{"formula": "Cu2Ga4As2Se3S", "sg": "C2", "xc": "PBEsol", "Voigt–Reuss–Hill shear modulus [GPa]": 34.56, "Hill Young's modulus EH [GPa]": 89.35, "highest Γ-point phonon frequency of the simulation cell [cm^-1]": 317.1, "energy relative to the composition-weighted average of CuGa2AsSe2 and CuGa2AsS2 in their I-4m2 forms [meV per atom]": 0.194, "Poisson's ratio from the Hill-averaged bulk and shear moduli": 0.293, "longitudinal sound speed in the polycrystalline material [km/s]": 4.696}
{"formula": "GaSnSb (gallium tin antimonide)", "sg": "P-3m1", "xc": "HSE06", "Voigt–Reuss–Hill shear modulus [GPa]": 29.11, "Hill Young's modulus EH [GPa]": 72.38, "c11 [GPa]": 87.14, "c12 [GPa]": 26.74, "c13 [GPa]": 23.85, "c33 [GPa]": 100.2}
{"formula": "Cd3Hg2Te5 (cadmium mercury telluride)", "sg": "R3m", "xc": "PBEsol", "Voigt–Reuss–Hill shear modulus [GPa]": 14.03, "Hill Young's modulus EH [GPa]": 37.85, "c11 [GPa]": 64.51, "c12 [GPa]": 32.40, "c13 [GPa]": 28.09, "c33 [GPa]": 68.00}
{"formula": "Ni-Pb compound Ni5Pb", "sg": "Cmmm", "xc": "SevenNet-l3i5 (machine-learned potential)", "Voigt–Reuss–Hill shear modulus [GPa]": 55.91, "Hill Young's modulus EH [GPa]": 149.8, "Poisson's ratio from the Hill-averaged bulk and shear moduli": 0.339, "longitudinal sound speed in the polycrystalline material [km/s]": 4.609, "S-wave velocity of the polycrystalline material [km/s]": 2.273, "elastic Debye temperature θD [K]": 324.8}